Calculated properties

When NaHgSe (sodium mercury selenide) (space group C2/m, #12) is calculated with WC, the directional harmonic mean hole mass ⟨1/mh*⟩⁻¹ is 0.469 m₀.
We ran PET-MAD-S 1.6 (machine-learned potential) on Sr2YBiO2Te3 (space group Cm) (-2.4% biaxial strain in the (001) plane) and found that its cell volume per atom is 27.1 Å³ per atom.
When In2SnGeS4 (space group P2/m, #10) is calculated with SOGGA, the density of states within about 0.2 eV of the Fermi energy is 0.412 states/eV per atom.
When InAlSbAs (space group P3m1, #156) is calculated with GGA-PBEsol, the cell volume per atom is 28.6 Å³ per atom.
When Ba2PbMnO6 (space group P-3m1) (spins parallel) is calculated with SCAN0, the net magnetic moment μ is 0.30 μB per atom.
We ran r²SCAN on α-Hg2MoO4 and found that its mean distance d_avg of the 5 nearest atoms from the Hg site is 2.571 Å.
When Pd2Ga3 intermetallic (space group P63/mmc, #194) (on the lattice of Pd2Sn3) is calculated with r²SCAN, the average nearest-neighbor distance is 2.725 Å and the mean radius of the first coordination shell around the gallium site is 3.007 Å.
When La2Ni4CoSi3 (space group P-4m2) (+5.4% shear strain between [100] and [001]) is calculated with GGA-PBEsol, the density of states within about 0.2 eV of the Fermi energy is 0.904 states/eV per atom, the spin polarization near the Fermi level is -23.52 %, the highest spin moment of any atom is 1.558 μ_B, the strain-induced change in total energy is 9.683 meV atom⁻¹ and the shearing stress is 3.655 GPa.